YAl2BN4 (space group P2/m)
functional: HSE
mean distance d_avg of the 6 nearest atoms from the Y site: 2.288 angstrom

Ga₂Y₃N₅ (space group C2/m)
functional: HSE
mean distance d_avg of the 6 nearest atoms from the Y site: 2.393 angstrom